a Wulff-shaped particle of brookite (Pbca) TiO2, with water at a chemical potential of -1.0 eV from a free molecule's energy at 0 K, from bulk and surface energies alone
functional: r²SCAN on r²SCAN+rVV10 geometries
remark: the same calculation in r2SCAN+rVV10 missed its lab check; probably wrong, as the bulk phases come out in the wrong order
equivalent sphere diameter above which it is more stable than the rutile (P42/mnm) phase (at that phase's density): 3.4 nm